HSE06@PBE run on Hf₅SiN₈ [I4̄], at 4 GPa finished: calculated band-gap energy = 2.7 eV
DFT (PBE) run on HfPtS2Se2 [P2/m] finished: calculated band-gap energy = 0.5 eV
DFT-LDA run on zirconium disulfide, sheet, uniaxial strain ε_xx = +1.5%, x ∥ shortest lattice vector finished: strain energy = 2.128 meV atom⁻¹, 2D uniaxial stress σ (positive in tension) = 1.196 N/m
DFT (PBE) run on YAu₄Al₈ [I4/mmm], keeping the YCu₄Al₈ lattice finished: density of states N(E) averaged over approximately E_F ± 0.4 eV = 0.263 states/eV per atom